Relaxed structures from a DFT study of AlFI adsorbed on Al-terminated NiAl(100)

They can include metastable forms and reference structures, such as a clean host or a free molecule. Learned potentials proposed many of the starting structures, and made any amorphous part.

A slab (Al49FINi36), relaxed in rev-vdW-DF2 with the first 48 atoms held:
87
Lattice="10.3862 0 0 -3.9947 9.5872 0 0 0 25" pbc="T T F"
Al 1.997 0.4 6
Al 5.992 1.198 6
Al -0.399 1.997 6
Al 3.595 2.796 6
Al 7.59 3.595 6
Al 1.198 4.394 6
Al 5.193 5.193 6
Al -1.198 5.992 6
Al 2.796 6.791 6
Al 6.791 7.59 6
Al 0.399 8.389 6
Al 4.394 9.188 6
Ni 0 0 7.44
Ni 3.995 0.799 7.44
Ni 7.989 1.598 7.44
Ni 1.598 2.397 7.44
Ni 5.593 3.196 7.44
Ni -0.799 3.995 7.44
Ni 3.196 4.794 7.44
Ni 7.19 5.593 7.44
Ni 0.799 6.392 7.44
Ni 4.794 7.19 7.44
Ni -1.598 7.989 7.44
Ni 2.397 8.788 7.44
Al 1.997 0.4 8.881
Al 5.992 1.198 8.881
Al -0.399 1.997 8.881
Al 3.595 2.796 8.881
Al 7.59 3.595 8.881
Al 1.198 4.394 8.881
Al 5.193 5.193 8.881
Al -1.198 5.992 8.881
Al 2.796 6.791 8.881
Al 6.791 7.59 8.881
Al 0.399 8.389 8.881
Al 4.394 9.188 8.881
Ni 0 0 10.321
Ni 3.995 0.799 10.321
Ni 7.989 1.598 10.321
Ni 1.598 2.397 10.321
Ni 5.593 3.196 10.321
Ni -0.799 3.995 10.321
Ni 3.196 4.794 10.321
Ni 7.19 5.593 10.321
Ni 0.799 6.392 10.321
Ni 4.794 7.19 10.321
Ni -1.598 7.989 10.321
Ni 2.397 8.788 10.321
Al 1.982 0.433 11.753
Al 5.984 1.176 11.771
Al -0.408 2.004 11.794
Al 3.586 2.777 11.766
Al 7.603 3.595 11.764
Al 1.201 4.38 11.78
Al 5.2 5.197 11.753
Al -1.192 5.993 11.758
Al 2.814 6.79 11.774
Al 6.771 7.6 11.774
Al 0.418 8.393 11.776
Al 4.388 9.186 11.791
Ni -1.609 8.045 13.112
Ni 5.598 3.177 13.19
Ni 3.247 4.765 13.198
Ni 7.212 5.61 13.179
Ni 0.792 6.392 13.197
Ni 3.967 0.756 13.279
Ni 7.928 1.617 13.253
Ni 1.583 2.403 13.33
Ni -0.798 4.043 13.309
Ni 4.815 7.179 13.303
Ni 2.391 8.747 13.319
Ni -3.976 9.571 13.29
Al 1.985 0.42 14.627
Al 5.95 1.187 14.615
Al -0.458 2.007 14.606
Al 3.631 2.803 14.593
Al 7.561 3.633 14.608
Al 1.234 4.429 14.627
Al 5.229 5.16 14.602
Al -1.212 6.064 14.637
Al 2.803 6.726 14.614
Al 4.407 9.201 14.62
Al 6.819 7.524 14.706
Al 0.398 8.312 14.711
F 2.055 0.116 16.43
Al -1.58 7.858 16.606
I -1.494 7.469 19.084

A slab (Al49FINi36), relaxed in rev-vdW-DF2 with the first 48 atoms held:
87
Lattice="10.3862 0 0 -3.9947 9.5872 0 0 0 25" pbc="T T F"
Al 1.997 0.4 6
Al 5.992 1.198 6
Al -0.399 1.997 6
Al 3.595 2.796 6
Al 7.59 3.595 6
Al 1.198 4.394 6
Al 5.193 5.193 6
Al -1.198 5.992 6
Al 2.796 6.791 6
Al 6.791 7.59 6
Al 0.399 8.389 6
Al 4.394 9.188 6
Ni 0 0 7.44
Ni 3.995 0.799 7.44
Ni 7.989 1.598 7.44
Ni 1.598 2.397 7.44
Ni 5.593 3.196 7.44
Ni -0.799 3.995 7.44
Ni 3.196 4.794 7.44
Ni 7.19 5.593 7.44
Ni 0.799 6.392 7.44
Ni 4.794 7.19 7.44
Ni -1.598 7.989 7.44
Ni 2.397 8.788 7.44
Al 1.997 0.4 8.881
Al 5.992 1.198 8.881
Al -0.399 1.997 8.881
Al 3.595 2.796 8.881
Al 7.59 3.595 8.881
Al 1.198 4.394 8.881
Al 5.193 5.193 8.881
Al -1.198 5.992 8.881
Al 2.796 6.791 8.881
Al 6.791 7.59 8.881
Al 0.399 8.389 8.881
Al 4.394 9.188 8.881
Ni 0 0 10.321
Ni 3.995 0.799 10.321
Ni 7.989 1.598 10.321
Ni 1.598 2.397 10.321
Ni 5.593 3.196 10.321
Ni -0.799 3.995 10.321
Ni 3.196 4.794 10.321
Ni 7.19 5.593 10.321
Ni 0.799 6.392 10.321
Ni 4.794 7.19 10.321
Ni -1.598 7.989 10.321
Ni 2.397 8.788 10.321
Al 1.997 0.396 11.769
Al 5.99 1.191 11.775
Al -0.396 2.004 11.752
Al 3.621 2.793 11.781
Al 7.589 3.608 11.762
Al 1.225 4.378 11.764
Al 5.202 5.191 11.789
Al -1.207 6.008 11.768
Al 2.803 6.784 11.755
Al 6.758 7.594 11.775
Al 0.386 8.39 11.761
Al 4.382 9.188 11.766
Ni 10.35 0.044 13.225
Ni 8 1.624 13.21
Ni 1.62 2.382 13.224
Ni -0.77 4.038 13.151
Ni 0.811 6.352 13.182
Ni -1.656 7.977 13.232
Ni 3.994 0.773 13.285
Ni 5.665 3.179 13.278
Ni 3.198 4.798 13.286
Ni 7.226 5.621 13.277
Ni 4.728 7.197 13.292
Ni 2.368 8.743 13.256
Al 1.965 0.395 14.611
Al 6.019 1.164 14.611
Al -0.402 2.049 14.6
Al 3.63 2.792 14.604
Al 7.676 3.62 14.62
Al 5.221 5.181 14.608
Al 6.735 7.625 14.617
Al 0.344 8.328 14.574
Al 4.375 9.23 14.597
Al 1.203 4.321 14.684
Al -1.183 6.017 14.737
Al 2.755 6.766 14.65
Al 0.233 5.364 16.851
I 2.48 7.019 17.331
F -0.2 4.937 18.408

A slab (Al49FINi36), relaxed in rev-vdW-DF2 with the first 48 atoms held:
87
Lattice="10.3862 0 0 -3.9947 9.5872 0 0 0 25" pbc="T T F"
Al 1.997 0.4 6
Al 5.992 1.198 6
Al -0.399 1.997 6
Al 3.595 2.796 6
Al 7.59 3.595 6
Al 1.198 4.394 6
Al 5.193 5.193 6
Al -1.198 5.992 6
Al 2.796 6.791 6
Al 6.791 7.59 6
Al 0.399 8.389 6
Al 4.394 9.188 6
Ni 0 0 7.44
Ni 3.995 0.799 7.44
Ni 7.989 1.598 7.44
Ni 1.598 2.397 7.44
Ni 5.593 3.196 7.44
Ni -0.799 3.995 7.44
Ni 3.196 4.794 7.44
Ni 7.19 5.593 7.44
Ni 0.799 6.392 7.44
Ni 4.794 7.19 7.44
Ni -1.598 7.989 7.44
Ni 2.397 8.788 7.44
Al 1.997 0.4 8.881
Al 5.992 1.198 8.881
Al -0.399 1.997 8.881
Al 3.595 2.796 8.881
Al 7.59 3.595 8.881
Al 1.198 4.394 8.881
Al 5.193 5.193 8.881
Al -1.198 5.992 8.881
Al 2.796 6.791 8.881
Al 6.791 7.59 8.881
Al 0.399 8.389 8.881
Al 4.394 9.188 8.881
Ni 0 0 10.321
Ni 3.995 0.799 10.321
Ni 7.989 1.598 10.321
Ni 1.598 2.397 10.321
Ni 5.593 3.196 10.321
Ni -0.799 3.995 10.321
Ni 3.196 4.794 10.321
Ni 7.19 5.593 10.321
Ni 0.799 6.392 10.321
Ni 4.794 7.19 10.321
Ni -1.598 7.989 10.321
Ni 2.397 8.788 10.321
Al 2.003 0.406 11.742
Al -0.406 2.004 11.742
Al 6.775 7.585 11.746
Al 5.988 1.191 11.771
Al 3.596 2.805 11.793
Al 7.591 3.598 11.764
Al 1.212 4.4 11.771
Al 5.185 5.196 11.788
Al -1.178 5.995 11.761
Al 2.793 6.793 11.783
Al 0.413 8.374 11.775
Al 4.376 9.18 11.761
Ni 3.988 0.772 13.207
Ni 7.985 1.598 13.196
Ni 1.581 2.387 13.225
Ni 5.584 3.205 13.236
Ni 7.226 5.617 13.189
Ni -1.636 8.011 13.185
Ni -3.99 9.583 13.158
Ni -0.786 3.996 13.254
Ni 3.22 4.814 13.34
Ni 0.821 6.36 13.318
Ni 4.775 7.19 13.272
Ni 2.391 8.797 13.336
Al 1.974 0.397 14.589
Al 5.988 1.231 14.623
Al -0.413 1.959 14.565
Al 7.608 3.59 14.605
Al 1.18 4.327 14.629
Al -1.222 6.019 14.601
Al 6.789 7.622 14.591
Al 0.338 8.387 14.601
Al 4.435 9.228 14.591
Al 3.596 2.7 14.69
Al 5.358 5.208 14.686
Al 2.801 6.841 14.653
F 2.929 6.499 16.438
Al 3.555 4.659 16.459
I 0.892 4.232 17.372

A slab (Al49FINi36), relaxed in rev-vdW-DF2 with the first 48 atoms held:
87
Lattice="10.3862 0 0 -3.9947 9.5872 0 0 0 25" pbc="T T F"
Al 1.997 0.4 6
Al 5.992 1.198 6
Al -0.399 1.997 6
Al 3.595 2.796 6
Al 7.59 3.595 6
Al 1.198 4.394 6
Al 5.193 5.193 6
Al -1.198 5.992 6
Al 2.796 6.791 6
Al 6.791 7.59 6
Al 0.399 8.389 6
Al 4.394 9.188 6
Ni 0 0 7.44
Ni 3.995 0.799 7.44
Ni 7.989 1.598 7.44
Ni 1.598 2.397 7.44
Ni 5.593 3.196 7.44
Ni -0.799 3.995 7.44
Ni 3.196 4.794 7.44
Ni 7.19 5.593 7.44
Ni 0.799 6.392 7.44
Ni 4.794 7.19 7.44
Ni -1.598 7.989 7.44
Ni 2.397 8.788 7.44
Al 1.997 0.4 8.881
Al 5.992 1.198 8.881
Al -0.399 1.997 8.881
Al 3.595 2.796 8.881
Al 7.59 3.595 8.881
Al 1.198 4.394 8.881
Al 5.193 5.193 8.881
Al -1.198 5.992 8.881
Al 2.796 6.791 8.881
Al 6.791 7.59 8.881
Al 0.399 8.389 8.881
Al 4.394 9.188 8.881
Ni 0 0 10.321
Ni 3.995 0.799 10.321
Ni 7.989 1.598 10.321
Ni 1.598 2.397 10.321
Ni 5.593 3.196 10.321
Ni -0.799 3.995 10.321
Ni 3.196 4.794 10.321
Ni 7.19 5.593 10.321
Ni 0.799 6.392 10.321
Ni 4.794 7.19 10.321
Ni -1.598 7.989 10.321
Ni 2.397 8.788 10.321
Al 2.001 0.407 11.751
Al 6.018 1.195 11.781
Al -0.4 2.011 11.762
Al 3.622 2.781 11.764
Al 7.599 3.593 11.789
Al 1.19 4.41 11.768
Al 5.2 5.186 11.755
Al -1.231 5.996 11.775
Al 2.783 6.792 11.761
Al 6.778 7.59 11.765
Al 0.399 8.385 11.768
Al 4.391 9.18 11.774
Ni 0.01 0.025 13.211
Ni 4.017 0.784 13.225
Ni 1.626 2.441 13.151
Ni 3.208 4.755 13.181
Ni 0.741 6.379 13.232
Ni -1.634 8.033 13.221
Ni 8.061 1.58 13.277
Ni 5.595 3.199 13.285
Ni -0.763 4.025 13.278
Ni 7.127 5.597 13.291
Ni 4.765 7.146 13.256
Ni 2.394 8.763 13.286
Al 1.995 0.45 14.598
Al 6.027 1.194 14.605
Al -0.314 2.022 14.619
Al 7.618 3.582 14.608
Al 5.153 5.168 14.649
Al -1.254 6.029 14.617
Al 2.741 6.73 14.575
Al 6.772 7.63 14.596
Al 0.365 8.384 14.611
Al 4.42 9.153 14.61
Al 3.599 2.724 14.682
Al 1.215 4.419 14.736
Al 2.631 3.771 16.851
I 4.883 5.414 17.33
F 2.196 3.34 18.406

A slab (Al49FINi36), relaxed in rev-vdW-DF2 with the first 48 atoms held:
87
Lattice="10.3862 0 0 -3.9947 9.5872 0 0 0 25" pbc="T T F"
Al 1.997 0.4 6
Al 5.992 1.198 6
Al -0.399 1.997 6
Al 3.595 2.796 6
Al 7.59 3.595 6
Al 1.198 4.394 6
Al 5.193 5.193 6
Al -1.198 5.992 6
Al 2.796 6.791 6
Al 6.791 7.59 6
Al 0.399 8.389 6
Al 4.394 9.188 6
Ni 0 0 7.44
Ni 3.995 0.799 7.44
Ni 7.989 1.598 7.44
Ni 1.598 2.397 7.44
Ni 5.593 3.196 7.44
Ni -0.799 3.995 7.44
Ni 3.196 4.794 7.44
Ni 7.19 5.593 7.44
Ni 0.799 6.392 7.44
Ni 4.794 7.19 7.44
Ni -1.598 7.989 7.44
Ni 2.397 8.788 7.44
Al 1.997 0.4 8.881
Al 5.992 1.198 8.881
Al -0.399 1.997 8.881
Al 3.595 2.796 8.881
Al 7.59 3.595 8.881
Al 1.198 4.394 8.881
Al 5.193 5.193 8.881
Al -1.198 5.992 8.881
Al 2.796 6.791 8.881
Al 6.791 7.59 8.881
Al 0.399 8.389 8.881
Al 4.394 9.188 8.881
Ni 0 0 10.321
Ni 3.995 0.799 10.321
Ni 7.989 1.598 10.321
Ni 1.598 2.397 10.321
Ni 5.593 3.196 10.321
Ni -0.799 3.995 10.321
Ni 3.196 4.794 10.321
Ni 7.19 5.593 10.321
Ni 0.799 6.392 10.321
Ni 4.794 7.19 10.321
Ni -1.598 7.989 10.321
Ni 2.397 8.788 10.321
Al 1.987 0.393 11.758
Al 6.022 1.205 11.76
Al -0.401 1.969 11.775
Al 3.597 2.808 11.758
Al 7.603 3.574 11.764
Al 1.224 4.406 11.775
Al 5.148 5.196 11.764
Al -1.173 5.988 11.764
Al 2.774 6.784 11.793
Al 6.771 7.63 11.764
Al 0.405 8.358 11.76
Al 4.392 9.211 11.793
Ni 7.164 5.61 13.004
Ni 4.028 0.777 13.15
Ni 1.608 2.39 13.204
Ni 5.603 3.214 13.184
Ni -0.764 3.971 13.189
Ni 4.784 7.197 13.208
Ni -1.611 7.973 13.184
Ni 2.361 8.813 13.225
Ni 8.016 1.665 13.372
Ni 3.228 4.8 13.379
Ni 0.747 6.341 13.372
Ni 6.398 9.555 13.379
Al 2.065 0.383 14.575
Al 5.976 1.23 14.596
Al -0.359 2.008 14.644
Al 3.636 2.74 14.575
Al 1.204 4.352 14.644
Al 2.797 6.836 14.619
Al 0.364 8.392 14.596
Al 4.352 9.17 14.619
Al 7.567 3.698 14.663
Al 5.262 5.209 14.7
Al -1.302 5.974 14.664
Al 6.803 7.52 14.7
Al 7.193 5.591 16.513
I 0.442 3.168 17.036
F 7.22 5.573 18.188
